| Crystal | Symmetry | Functional | Result |
|---|---|---|---|
| silver niobium oxide | Cmcm | r2SCAN + spin-orbit coupling | SOC-induced valence-band spin splitting 0.00 meV; valence-band spin-splitting strength α<sub>v</sub> 0.00 eV Å; spin-orbit-induced spin splitting in the conduction band 0.00 meV; coefficient α of the linear-in-k spin splitting in the conduction band 0.00 eV Å |
| Bi<sub>2</sub>Ba<sub>5</sub>OTe | P4/mmm | r2SCAN + spin-orbit coupling | SOC-induced valence-band spin splitting 0.00 meV; valence-band spin-splitting strength α<sub>v</sub> 0.00 eV Å; spin-orbit-induced spin splitting in the conduction band 0.00 meV; coefficient α of the linear-in-k spin splitting in the conduction band 0.00 eV Å |
| Cu<sub>4</sub>La<sub>4</sub>O<sub>4</sub>SeS<sub>3</sub> | P4mm | r2SCAN + spin-orbit coupling | SOC-induced valence-band spin splitting 0.00 meV; spin-orbit-induced spin splitting in the conduction band 0.00 meV |
| SnSrTl<sub>2</sub>O<sub>6</sub> | R3 | r2SCAN + spin-orbit coupling | SOC-induced valence-band spin splitting 25 meV; valence-band spin-splitting strength α<sub>v</sub> 0.13 eV Å; spin-orbit-induced spin splitting in the conduction band 0.00 meV; coefficient α of the linear-in-k spin splitting in the conduction band 0.11 eV Å |
| TiU<sub>3</sub>Tl<sub>2</sub>O<sub>12</sub> | R-3m | r2SCAN + spin-orbit coupling | SOC-induced valence-band spin splitting 0.00 meV; valence-band spin-splitting strength α<sub>v</sub> 0.00 eV Å; spin-orbit-induced spin splitting in the conduction band 0.00 meV; coefficient α of the linear-in-k spin splitting in the conduction band 0.00 eV Å |
| Li<sub>2</sub>KBr<sub>3</sub> | Immm | r2SCAN + spin-orbit coupling | SOC-induced valence-band spin splitting 0.00 meV; valence-band spin-splitting strength α<sub>v</sub> 0.00 eV Å; spin-orbit-induced spin splitting in the conduction band 0.00 meV; coefficient α of the linear-in-k spin splitting in the conduction band 0.00 eV Å |
| AlIn<sub>2</sub>NaCl<sub>6</sub> | P-3m1 | r2SCAN + spin-orbit coupling | SOC-induced valence-band spin splitting 0.00 meV; valence-band spin-splitting strength α<sub>v</sub> 0.00 eV Å; spin-orbit-induced spin splitting in the conduction band 0.00 meV; coefficient α of the linear-in-k spin splitting in the conduction band 0.00 eV Å |
| Mg2ZnWN4 | I-42m | r2SCAN + spin-orbit coupling | SOC-induced valence-band spin splitting 39 meV; spin-orbit-induced spin splitting in the conduction band 8 meV; coefficient α of the linear-in-k spin splitting in the conduction band 0.29 eV Å |
| Ca<sub>2</sub>SO<sub>6</sub>H<sub>2</sub> | C2/c | r2SCAN + spin-orbit coupling | SOC-induced valence-band spin splitting 0.00 meV; valence-band spin-splitting strength α<sub>v</sub> 0.00 eV Å; spin-orbit-induced spin splitting in the conduction band 0.00 meV; coefficient α of the linear-in-k spin splitting in the conduction band 0.00 eV Å |
| Ce<sub>2</sub>CaRb<sub>2</sub>S<sub>6</sub> | C2/m | r2SCAN + spin-orbit coupling | SOC-induced valence-band spin splitting 0.00 meV; valence-band spin-splitting strength α<sub>v</sub> 0.00 eV Å; spin-orbit-induced spin splitting in the conduction band 0.00 meV; coefficient α of the linear-in-k spin splitting in the conduction band 0.00 eV Å |
| HfZrO4 | Cmmm | r2SCAN + spin-orbit coupling | SOC-induced valence-band spin splitting 0.00 meV; valence-band spin-splitting strength α<sub>v</sub> 0.00 eV Å; spin-orbit-induced spin splitting in the conduction band 0.00 meV; coefficient α of the linear-in-k spin splitting in the conduction band 0.00 eV Å |
| Pb<sub>2</sub>CaRa<sub>3</sub>O<sub>6</sub> | P-3m1 | r2SCAN + spin-orbit coupling | SOC-induced valence-band spin splitting 0.00 meV; valence-band spin-splitting strength α<sub>v</sub> 0.00 eV Å; spin-orbit-induced spin splitting in the conduction band 0.00 meV; coefficient α of the linear-in-k spin splitting in the conduction band 0.00 eV Å |